Relaxed structures from a DFT study of the aqueous equilibrium [V(H2O)6]³⁺ + C2H6O7P2²⁻ ⇌ [V(C2H6O7P2)(H2O)4]⁺ + 2 H2O; ligand, in any protonation state: 1-hydroxyethane-1,1-diphosphonate

They can include metastable forms and fragments. Learned potentials proposed many of the starting structures.

A dissolved species (2 C, 14 H, 11 O, 2 P and 1 V atoms, charge +1, triplet), relaxed in B3LYP-D4 in a continuum of water:
30
pbc="F F F"
V -0.644 -1.525 -0.013
O -0.411 -0.14 1.337
P -0.585 1.37 1.031
O -1.855 1.702 0.318
O -0.537 2.162 2.408
C 0.944 1.904 0.118
C 0.682 3.215 -0.622
O 1.976 2.12 1.083
P 1.475 0.522 -1.009
O 0.227 -0.327 -1.314
O 1.997 1.14 -2.374
O 2.598 -0.208 -0.344
H 1.613 3.564 -1.09
H -0.081 3.081 -1.401
H 0.33 3.982 0.083
O -2.452 -0.718 -0.593
O 1.192 -2.347 0.46
O -0.929 -2.982 -1.425
O -1.532 -2.768 1.372
H 0.33 2.143 2.855
H 2.47 1.29 1.208
H 1.32 1.512 -2.968
H -3.258 -1.124 -0.235
H -2.465 0.248 -0.333
H 1.314 -2.712 1.352
H 1.916 -1.683 0.303
H -0.912 -3.926 -1.194
H -1.583 -2.864 -2.135
H -0.977 -3.184 2.053
H -2.163 -3.445 1.071

A dissolved species (2 C, 16 H, 12 O, 2 P and 1 V atoms, charge +1, triplet), relaxed in B3LYP-D4 in a continuum of water:
33
pbc="F F F"
V 1.58 -1.04 -0.277
O -3.962 -0.265 0.505
P -2.367 -0.324 0.317
O -1.84 -1.026 1.543
O -2.029 -0.899 -1.034
C -1.852 1.467 0.411
C -2.346 2.219 -0.826
O -2.452 2.077 1.556
P -0.017 1.597 0.595
O 0.604 0.596 -0.408
O 0.472 1.408 1.993
O 0.279 3.064 0.043
H -3.427 2.058 -0.956
H -2.168 3.296 -0.705
H -1.828 1.873 -1.73
O 2.744 -0.056 1.153
O 0.283 -1.919 -1.537
O 2.884 -2.6 -0.189
O 0.562 -1.873 1.285
O 2.725 -0.446 -1.908
H -4.455 -0.001 -0.291
H -2.169 1.618 2.364
H 1.127 3.443 0.336
H 2.146 0.467 1.739
H 3.305 -0.602 1.729
H -0.664 -1.557 -1.392
H 0.471 -1.903 -2.49
H 3.216 -3.059 -0.978
H 2.927 -3.217 0.561
H 0.571 -2.843 1.319
H -0.407 -1.579 1.419
H 2.409 0.342 -2.383
H 3.679 -0.315 -1.767

A dissolved species (2 C, 16 H, 12 O, 2 P and 1 V atoms, charge +1, triplet), relaxed in B3LYP-D4 in a continuum of water:
33
pbc="F F F"
V -0.852 -1.815 0.918
O 0.499 -0.92 -0.207
P 1.588 0.117 0.005
O 2.93 -0.608 -0.438
O 1.67 0.714 1.386
C 1.334 1.487 -1.211
C 0.908 0.966 -2.584
O 2.589 2.164 -1.251
P 0.07 2.645 -0.52
O -1.299 2.069 -0.524
O 0.197 4.002 -1.329
O 0.628 3.109 0.877
H 1.663 0.262 -2.963
H 0.828 1.807 -3.29
H -0.062 0.456 -2.531
O -2.176 -0.359 0.084
O -2.607 -2.322 1.925
O -1.433 -3.044 -0.695
O -0.396 -0.559 2.533
O 0.14 -3.216 1.571
H 0.399 -0.002 2.321
H -3.071 -3.123 1.627
H -2.276 -2.834 -1.129
H 0.713 -3.03 2.333
H -1.822 0.548 -0.124
H -3.017 -0.231 0.55
H 2.573 2.825 -1.963
H -2.571 -2.369 2.895
H 1.056 2.337 1.347
H 3.748 -0.102 -0.288
H -1.439 -4.003 -0.537
H -0.198 -1.009 3.371
H -0.312 4.038 -2.159

A dissolved species (2 C, 14 H, 11 O, 2 P and 1 V atoms, charge +1, triplet), relaxed in B3LYP-D4 in a continuum of water:
30
pbc="F F F"
V -0.674 -1.536 0.003
O -0.437 -0.126 1.324
P -0.627 1.379 0.997
O -1.912 1.689 0.301
O -0.56 2.191 2.362
C 0.885 1.907 0.057
C 0.616 3.213 -0.688
O 1.926 2.123 1.014
P 1.398 0.516 -1.068
O 0.161 -0.356 -1.337
O 1.744 1.11 -2.499
O 2.546 -0.185 -0.408
H 0.294 3.99 0.021
H 1.537 3.549 -1.186
H -0.169 3.08 -1.444
O -2.498 -0.754 -0.563
O 1.177 -2.333 0.444
O -0.988 -3.03 -1.362
O -1.525 -2.75 1.438
H 0.323 2.202 2.776
H 2.445 1.302 1.099
H 2.581 1.606 -2.555
H -3.294 -1.163 -0.185
H -2.518 0.215 -0.32
H 1.321 -2.708 1.328
H 1.895 -1.666 0.273
H -0.955 -3.968 -1.109
H -1.658 -2.937 -2.06
H -0.976 -3.045 2.185
H -2.059 -3.515 1.162

A dissolved species with 12 outer waters (2 C, 38 H, 23 O, 2 P and 1 V atoms, charge +1, triplet), relaxed in B3LYP-D4 in a continuum of water:
66
pbc="F F F"
V -0.439 -0.922 -0.047
O -0.139 0.635 1.172
P -0.356 2.101 0.752
O -1.72 2.364 0.178
O -0.194 3.017 2.043
C 1.064 2.551 -0.337
C 0.877 3.933 -0.958
O 2.197 2.587 0.542
P 1.324 1.207 -1.616
O 0.126 0.251 -1.521
O 1.292 1.858 -3.036
O 2.649 0.572 -1.308
H 1.776 4.201 -1.529
H 0.013 3.952 -1.633
H 0.724 4.682 -0.167
O -2.372 -0.218 -0.488
O 1.496 -1.536 0.238
O -0.744 -2.492 -1.22
O -1.111 -1.968 1.545
H 0.685 2.975 2.461
H 2.723 1.78 0.408
H 0.328 2.037 -3.4
H -3.037 -0.582 0.154
H -2.359 0.76 -0.333
H 1.823 -1.714 1.175
H 2.134 -0.929 -0.195
H -0.311 -3.363 -0.97
H -0.86 -2.431 -2.218
H -0.668 -2.779 1.916
H -2.061 -1.895 1.791
O -3.676 -1.076 1.695
H -4.558 -1.464 1.793
H -3.736 -0.142 2.025
O -3.546 1.58 2.292
H -4.369 2.093 2.304
H -3.025 1.949 1.548
O -1.067 2.25 -3.878
H -1.567 1.41 -3.751
H -1.53 2.878 -3.267
O 2.3 -2.033 2.683
H 3.273 -1.845 2.633
H 1.883 -1.271 3.159
O 4.909 -1.381 2.351
H 4.949 -0.887 1.494
H 5.509 -2.134 2.237
O 0.441 -3.975 2.303
H 1.218 -3.416 2.553
H 0.279 -4.575 3.046
O -2.583 -0.015 -3.311
H -2.633 -0.114 -2.335
H -3.501 0.022 -3.62
O -1.043 -2.199 -3.807
H -1.544 -2.914 -4.228
H -1.66 -1.426 -3.774
O 0.976 0.131 3.662
H 0.527 0.326 2.81
H 0.26 -0.07 4.283
O 5.026 0.019 -0.011
H 4.19 0.233 -0.482
H 5.476 0.871 0.097
O 0.336 -4.74 -0.354
H 1.233 -4.893 -0.689
H 0.447 -4.549 0.607
O -2.443 3.78 -2.063
H -3.396 3.643 -2.177
H -2.212 3.301 -1.232
